Calculated properties

r2SCAN on HSE06 geometries run on rutile SnO2, (Nb_Sn + Ga_Sn) complex, charge +1, spin 1/2, about Cs symmetry, nucleus: Sn with 6 O at 2.02 to 2.21 Å, 2.21 Å from the atom with the most spin, mean of 2 alike (remark: the isotropic part lacks core polarization) finished: ¹¹⁹Sn isotropic hyperfine parameter = 117 MHz, anisotropic ¹¹⁹Sn hyperfine coupling constant b (A∥ = a + 2b) = 5.17 MHz